Simulation summary

| compound | system | functional | remark | net growth per cycle of copper at a deposition temperature of 100 °C [atoms/nm²] |
|---|---|---|---|---|
| thermal ALD of Cu onto Cu(111) with alternating Cu(P(CH3)3)(acac) and CH3CH2OH pulses, precursor first | doses: 10 Pa for 2 s then 100 Pa for 10 s, with 5 s purges, acac: acetylacetonate | a mean-field microkinetic model on rev-vdW-DF2 (worse than guessing on published processes) | this model missed its lab check; the model has no sink for the precursor's carbon, so any that stays limits growth; unlimited, CVD-like growth from an endless supply of gas | 30000 |